{"compound": "tetragonal Hf₂PdH₂(1 0 1)", "space_group": "#139", "system": "12.2 Å film", "method": "PBEsol", "near-Fermi-level density of states (DOS, window half-width ≈ 0.2 eV) [states/eV per atom]": 0.627}
{"compound": "TiMoWO9", "space_group": "P4mm", "method": "HISS", "net magnetic moment μ [μB per atom]": 0.2}